Calculated properties

[r²SCAN+rVV10] TeS2 (tellurium disulfide) in R-3m, rhombohedral: density = 4.25 g/cm³, energy above competing phases = 89 meV/atom, cohesive energy = 2.80 eV/atom
[DFT-r2SCAN] scandium cobalt boride (ScCo3B2) in P6/mmm, hexagonal: density = 6.67 g/cm³, energy above competing phases = 7 meV/atom, cohesive energy = 5.56 eV/atom, states at Fermi level = 0.33 per eV per atom
[DFT-r2SCAN] ZrS (zirconium monosulfide) in P4/nmm, tetragonal: density = 5.69 g/cm³, energy above competing phases = 197 meV/atom, states at Fermi level = 0.67 per eV per atom
[DFT-r2SCAN] CaZnBi2 in P4/nmm: density = 7.83 g/cm³, energy above competing phases = 47 meV/atom, cohesive energy = 2.49 eV/atom, states at Fermi level = 0.20 per eV per atom
[DFT-r2SCAN] Cu5Au4Al intermetallic in P-1, triclinic: density = 13.22 g/cm³, energy above competing phases = 10 meV/atom, cohesive energy = 3.80 eV/atom, states at Fermi level = 0.29 per eV per atom
[DFT-r2SCAN] Sc6CP2 in P21/c, monoclinic: density = 3.40 g/cm³, energy above competing phases = -5 meV/atom, cohesive energy = 5.27 eV/atom, states at Fermi level = 0.52 per eV per atom
[DFT-r2SCAN] copper manganese gallium sulfide (CuMnGaS3) in I-42d, tetragonal: density = 4.05 g/cm³, energy above competing phases = 7 meV/atom, cohesive energy = 3.98 eV/atom
[DFT-r2SCAN] K2CrO4 in Pnma: density = 2.79 g/cm³, energy above competing phases = -171 meV/atom, cohesive energy = 4.51 eV/atom [observed: density 2.732 g/cm³ (orthorhombic, 291 K)]
[DFT-r2SCAN] NaCaBi2 intermetallic in P4/mmm, tetragonal: density = 6.86 g/cm³, energy above competing phases = 15 meV/atom, cohesive energy = 2.58 eV/atom, states at Fermi level = 0.27 per eV per atom
[r²SCAN+rVV10] BaZrO3 (barium zirconate) in Imma, orthorhombic: density = 6.23 g/cm³, energy above competing phases = -54 meV/atom, cohesive energy = 7.02 eV/atom [observed: BaZrO3 (perovskite type, Pm-3m): density 6.232 g/cm³ (X-ray cell volume)]
[DFT-r2SCAN] Co2VSn intermetallic in Fm-3m, cubic: density = 8.95 g/cm³, energy above competing phases = -2 meV/atom, cohesive energy = 4.43 eV/atom, states at Fermi level = 0.91 per eV per atom
[DFT-r2SCAN] Fe2Pd5 in I4/mmm: density = 10.71 g/cm³, energy above competing phases = 12 meV/atom, cohesive energy = 4.41 eV/atom, states at Fermi level = 0.58 per eV per atom